Simulation summary

Formula, Symmetry, System, Method, Remark, Result
gas-phase reaction ZnMe(OSiH3) → ZnMe + OSiH3, -, -, ωB97M-V//PBE0-D3(BJ), not checked against measurements, "bond dissociation enthalpy, ΔH_298 451.0 kJ mol⁻¹; Gibbs energy change on reaction at 298 K and 1 bar 410 kJ mol⁻¹; Gibbs energy change on reaction at 500 K and 1 bar 380 kJ mol⁻¹; Gibbs energy change on reaction at 700 K and 1 bar 349 kJ mol⁻¹"
"hydroxylated anatase TiO2(001), with 4.7 terminal OH per nm²", -, "etch step *Ti + *OH + HF(g) + H2O(g) → *Ti-F + H2O(g) + H2O(g) (HF turning OH into H2O, with H2O as the proton's relay), 1.28 nm² cell", ωB97M-V//r²SCAN+rVV10, not checked against measurements; other bonds change too, "reverse activation barrier relative to the adsorbed products 0.52 eV; overall activation energy with desorption included, taken as the largest climb from any state to a later one 0.86 eV"
amorphous InGaZnO4 cooled from the melt at 270 K/ps, -, "O atom (bonded to 1 In, 1 Ga and 1 Zn at 1.81 to 2.12 Å), defect-free, melt-quenched sample 2", HSE06 on r²SCAN geometries, such values missed their lab check; a learned potential made the glass, C_Q(¹⁷O) 5.49 MHz
the gas-phase dissociation CuI2 → CuI + I, -, -, ωB97M-V//ωB97X-D3(BJ), not checked against measurements; the double hybrid and the other functionals disagree, energy required to break the bond at T = 0 K 1.48 eV
amorphous oxide with a metal composition of In:Ga:Zn = 2:2:1, -, "98 O atoms, defect-free, melt-quenched sample 2", LAK on r²SCAN geometries, such values missed their lab check; a learned potential made the glass, all-site mean magnitude of C_Q (e²qQ/h) for ¹⁷O 3.81 MHz; mean absolute ¹⁷O C_Q of the 65 OM3 sites (M = metal) 4.54 MHz; mean absolute ¹⁷O C_Q of the 31 OM4 sites (M = metal) 2.39 MHz
"Ti_Al in RuAl(110) (top surface layer, Al/Ru-terminated)", -, -, RPBE on rescaled rev-vdW-DF2 geometries, the same calculation in rev-vdW-DF2 missed its lab check on pure metals, "E_sub (Ti replacing Al, solid Ti and Al as references) -0.27 eV; ΔE_seg (this site minus the equivalent site at 4.2 Å depth) 0.30 eV"
Ga2O3 in the amorphous phase, -, "Ga atom (neighbours O at 1.82, 1.84, 1.89 and 2.02 Å; nearest metal Ga at 2.77 Å; 2.45 Å from the defect) at an O vacancy (charge +2; the missing O was bonded to 3 Ga; nearest metals Ga at 2.4 Å, Ga at 2.4 Å, Ga at 3.0 Å, Ga at 3.2 Å and Ga at 3.5 Å)", LAK on r²SCAN geometries, such values missed their lab check; a learned potential made the glass; includes a lasting rearrangement of the glass, gallium-71 quadrupolar coupling C_Q 48.6 MHz; asymmetry ηQ of the quadrupole coupling tensor 0.50
free pair of neutral chlorine and tungsten atoms, -, "head-on approach along the lowest potential curve found, at the stated c.m. energy", scalar-relativistic MP2, not checked against measurements, minimum internuclear distance at a collision energy of 300 eV 0.824 Å; minimum internuclear distance at a collision energy of 1000 eV 0.589 Å; minimum internuclear distance at a collision energy of 3000 eV 0.4173 Å
amorphous oxide of In and Zn in the atomic ratio 1:5, -, "Zn atom (neighbours O at 1.88, 1.93 and 1.95 Å; H at 1.74 Å; nearest metal Zn at 2.92 Å; 1.74 Å from the defect) at interstitial H (charge 0; as H on metal; nearest metals Zn at 1.7 Å, Zn at 1.7 Å, Zn at 2.4 Å, Zn at 2.5 Å and Zn at 2.9 Å)", LAK on r²SCAN geometries, a learned potential made the glass; the structure isn't a minimum in HSE06; this form is never the stable one in HSE06, integrated s spin density within the atom's PAW sphere -0.008 electrons; p component of the local spin magnetization in the PAW sphere 0.013 electrons; d contribution to the atomic spin moment inside the PAW sphere 0.048 electrons
wurtzite AlN with Zr on 18.8% of the cation sites and compensating vacancies on 6.25% of the cation sites, -, "stress-free, one quasi-random Al36Zr9N48 cell", LDA, -, "static k value perpendicular to the c-axis at fixed strain 10.01; static dielectric constant parallel to c at constant strain, ε∥^S 16.54"
monoanion [TeOF5]⁻ in water solution, -, "octahedral coordination, spin singlet", ωB97M-V/SMD//B3LYP-D4 with no outer waters, -, highest occupied MO energy -11.530 eV; energy of the lowest unoccupied molecular orbital (which may be diffuse) -1.221 eV; continuum solvation energy -202.2 kJ mol⁻¹; electric dipole moment with respect to the center of mass 1.77 D
TiCl4 adsorbed on the clean p(2×2) Si0.5Ge0.5(100) surface with buckled dimers, -, "coverage 0.82 per nm², reacted: split into TiCl3 (on Ge and Si) and Cl (on Si), 1 Ti-Cl bond opened", rev-vdW-DF2//r²SCAN+rVV10, the same calculation in r2SCAN+rVV10 missed its lab check; one random arrangement of the alloy; other products may be lower, adsorption energy of the reacted state relative to the gas-phase molecule (negative if exothermic) -1.79 eV
amorphous oxide with a metal composition of In:Ga:Zn = 1:1:4, -, "Ga atom (with a share of the trapped electrons; neighbours O at 1.84, 1.92 and 1.95 Å; nearest metal Zn at 2.35 Å; 2.82 Å from the defect) at interstitial H (charge -1; as a hydroxyl; nearest metals Zn at 2.3 Å, In at 2.6 Å, Ga at 2.7 Å, In at 2.8 Å and Ga at 2.8 Å)", r2SCAN, "a learned potential made the glass; it may ionize in a larger cell; metals trap two of the electrons, and in HSE06 such forms are almost never as stable as charge +1", increase in s-electron count within the atomic sphere relative to the same atom without the defect 0.15
amorphous oxide with a metal composition of In:Ga:Zn = 4:1:1, -, "O atom (bonded to 1 Ga and 3 Zn at 1.83 to 2.19 Å), defect-free, melt-quenched sample 1", r2SCAN, such values missed their lab check; a learned potential made the glass, C_Q(¹⁷O) -1.36 MHz; asymmetry ηQ of the quadrupole coupling tensor 0.43
methylated amorphous SiO2 with 2.8 Si-CH3/nm² and 1.4 OH/nm² (model of SiOCH), -, "(3-aminopropyl)triethoxysilane adsorbed, surface cell area 1.45 nm²", HSE06-D3(BJ)//r²SCAN+rVV10, not checked against measurements; one patch of a glass that a learned potential made; the slab may have a lower form, molecular adsorption energy (negative if bound) -1.56 eV
"O_i at an asymmetric Σ27 GB in bcc Mo ((1 -4 1)/(-11 -4 5), 35.4°)", -, "number 2 of 87 candidate sites, most stable first, ranked by a machine-learned force field, solute areal density 0.79 nm⁻²", RPBE, not checked against measurements; the solute changed the boundary's structure, segregation energy vs. lowest-energy bulk site in Mo (E_seg < 0: bound) -2.34 eV
wurtzite ZnO, P63mc, "Sn on Zn's site, in its lowest form at each charge", r2SCAN, not checked against measurements, "lowest diagonal component of the elastic dipole tensor in its principal axes, for charge state +2 and a Fermi level at the valence band edge (positive if it swells the crystal) 9.8 eV; second-largest principal value of the elastic dipole tensor Pij at q = +2 with the Fermi level at the valence band edge (positive sign for expansion) 13.4 eV; maximum principal elastic dipole, charge +2, EF − E_VBM = 0 (positive for expansion) 13.4 eV"
electron-impact ion-pair formation from gas-phase AsOCl2 giving AsCl2⁺ and O⁻, -, -, ωB97M-V//ωB97X-D3(BJ), not checked against measurements, thermochemical reaction threshold ΔE(0 K) 10.33 eV
amorphous In-Ga-Zn oxide (In:Ga:Zn = 1:3:2), -, "Zn atom (bonded to 4 O; to 5 O without the defect; 2.65 Å from the defect) at an O vacancy holding two H (charge +2; as one H on metal and a hydroxyl; the missing O was bonded to 2 In, 1 Ga and 1 Zn; nearest metals Ga at 1.7 Å, In at 2.2 Å, Zn at 2.6 Å, In at 2.7 Å and Ga at 3.7 Å)", r2SCAN, "not checked against measurements; a learned potential made the glass; without the cell's charged background, about 0.2 eV higher per unit of positive charge; with the core hole its sign may differ", initial-state Zn 1s core-level binding energy shift relative to the Zn average in the defect-free film 0.20 eV; initial-state zinc 1s core-electron binding energy minus that of the same atom without the defect 0.24 eV
gas-phase dissociative electron attachment e⁻ + TeMeCl → TeMe⁻ + Cl, -, -, B2GP-PLYP-D3(BJ)//ωB97X-D3(BJ), not checked against measurements, thermochemical reaction threshold ΔE(0 K) 0.95 eV
bare (0001)-oriented ruthenium surface, -, "N atom (bonded to N and O, and to Ru of the surface) of intact adsorbed N2O, adsorbate coverage of 0.99 per nm²", PBEsol ΔSCF on r²SCAN+rVV10 geometries, "not checked against measurements; at best metastable, as a reacted form is lower", "core-level N 1s binding-energy shift (relative to N bonded to N and O in gaseous N2O, after adding the adsorbate-free surface's work function) -7.93 eV"
Al(CH3CH(CH2)CH3)2Cl(ads) on Al3Ti(110) (Al termination), -, -, detailed balance with unit sticking on optB88-vdW//rev-vdW-DF2, "the same calculation in rev-vdW-DF2 missed its lab check on binding energies; some starts fell apart, so it may be short-lived", common logarithm of the desorption rate coefficient k_des in s⁻¹ at 200 °C 3.5; common logarithm of the desorption rate coefficient k_des in s⁻¹ at 300 °C 6.1; common logarithm of the desorption rate coefficient k_des in s⁻¹ at 400 °C 7.9
"cleavage of hydrogen from surface-bound MoO(OH)Br2, with MoO2Br2 and H both staying adsorbed, on Mo3Si(110) terminated by silicon", -, -, harmonic transition-state theory on rev-vdW-DF2, this method missed its lab check on barriers, "log10 of the forward rate constant in s⁻¹ at 200 °C 2.3; log10 of the forward rate constant in s⁻¹ at 300 °C 4.2; log10 of the forward rate constant in s⁻¹ at 400 °C 5.6; log10 of the reverse rate constant in s⁻¹ at 300 °C, per site at unit coverages 3.2"
gaseous NiMe2, -, name: dimethylnickel, binary-encounter-Bethe (BEB) theory on Hartree-Fock orbitals with an ωB97M-V threshold, not checked against measurements; its ionization threshold is unsure; Hartree-Fock's electronic state may differ from DFT's; a ground state's spin is unsure, maximum total EI cross section 9.32 Å²; electron energy at the peak of the ionisation cross section 76 eV
"H2O on the SrO-terminated, hydroxylated tetragonal SrTiO3(001) surface (3.3 nm⁻² OH bridging two Sr atoms, 3.3 nm⁻² lattice OH)", -, 0.83 intact molecules per nm², RPBE-D3//r²SCAN+rVV10, "not checked against measurements; the real surface's reconstruction is left out; the surface is metastable, as it has a lower form", adsorption energy (negative if bound) -0.77 eV
gaseous Si(CF3)2, -, name: bis(trifluoromethyl)silicon, ωB97M-V//ωB97X-D3(BJ), -, lowest-energy spin multiplicity 1
"e + Ru(CO)(N2) → N2 + Ru(CO)+ + 2e (dissociative ionization, gas phase)", -, -, PBE0-D3(BJ)//ωB97X-D3(BJ), not checked against measurements, thermochemical reaction threshold ΔE(0 K) 8.55 eV
an antiparallel bilayer of SnSe2 in AbC AcB stacking, -, "at -2% biaxial strain, sites lettered from the bottom, anions in capitals", rev-vdW-DF2, not checked against measurements, electrostatic potential step Δφ across the slab (vacuum above minus below) 25.2 mV; frequency of the shearing vibration between rigid layers 17.3 cm^-1; rigid-layer LBM frequency 26.8 cm^-1; average electrostatic potential at the top-layer atoms relative to the bottom-layer atoms 30.4 mV
free pair of neutral chromium and hafnium atoms, -, "pair energy minus the sum of the isolated-atom energies, lowest state found", scalar-relativistic PBE0, "not checked against measurements; lacks spin-orbit coupling, which matters here", pair potential V(r) at r = 1 Å 120.3 eV; pair potential V(r) at r = 1.1 Å 71.53 eV; pair potential V(r) at r = 1.2 Å 42.45 eV; pair potential V(r) at r = 1.3 Å 24.89 eV; pair potential V(r) at r = 1.4 Å 14.46 eV; pair potential V(r) at r = 1.5 Å 7.928 eV
Al(CH3)3* dissociation to Al(CH3)2* + CH3* on the Al termination of θ-CuAl2(001) at a precoverage of 8.2 Cl atoms nm⁻², -, supercell area of 1.46 nm², harmonic transition-state theory on r²SCAN+rVV10//rev-vdW-DF2, "the same calculation in rev-vdW-DF2 missed its lab check on clean surfaces' barriers; the surface itself rearranges; the layer rearranges into a higher form than its reference, and a lower one may exist; any barrier to entering the layer is left out; may be too fast, as any rise to the separated fragments isn't counted", "log10(reaction probability per collision from the gas) at 300 °C, site blocking by the layer ignored -6.6"
the gas-phase dissociative ionization e⁻ + Ti(NMe2)2(OH)2 → Ti(NMe2)2(OH) + OH⁺ + 2 e⁻, -, -, PBE0-D3(BJ)//ωB97X-D3(BJ), not checked against measurements, thermochemical reaction threshold ΔE(0 K) 17.62 eV
bare NiAl(110), -, "reaction Mo(CO)6 → Mo(CO)5* + CO*, 0.92 nm² cell, gas at 10 Pa", transition-state theory on rev-vdW-DF2//r²SCAN+rVV10, "this method missed its lab check on sticking probabilities; the product can fall back, so it assumes a further step that takes 1 s", "log₁₀ of the net reaction rate per surface site (s⁻¹) at 150 °C, side reactions ignored 2.7; log₁₀ of the net reaction rate per surface site (s⁻¹) at 250 °C, side reactions ignored 0.0; log₁₀ of the net reaction rate per surface site (s⁻¹) at 350 °C, side reactions ignored -2.1; log₁₀ of the net reaction rate per surface site (s⁻¹) at 450 °C, side reactions ignored -3.7"